Calculated properties

O9 V2 Zn4 in P2_1, monoclinic, interstitial O, at the allowed chemical potentials that minimize its formation energy by r²SCAN with HSE06 band edges -> ΔHf (EF = E_VBM + Eg/2) 2.44 eV